Calculated properties

ordered Ga0.25Al0.75P (No. 215), Ir replacing Al (Ir_Al), alloy with an ordered atomic arrangement by r²SCAN (remark: this charge state isn't settled) => Bader charge of the Ir atom (defect charge 0) -0.19 e, Bader charge of the Ir atom (defect charge -1) -0.18 e, Bader charge of the Ir atom (defect charge -2) -0.31 e